Simulation summary

ordered SnSe$_{0.5}$Te$_{0.5}$ [Pmc2$_1$, No. 26] / HSE06 / calculated energy gap: 0.95 eV
ScAuZnIn [F-43m], (110) surface, 11.7 Å film / r2SCAN / calculated energy gap: 0.00 eV
TiV3In2 [Amm2] / HSE06 / calculated energy gap: 0.00 eV
Ti$_4$Co$_3$Pd(11$\bar{2}$0) [R$\bar{3}$m, No. 166], 4.2 Å film / r2SCAN (remark: doubtful) / calculated energy gap: 0.00 eV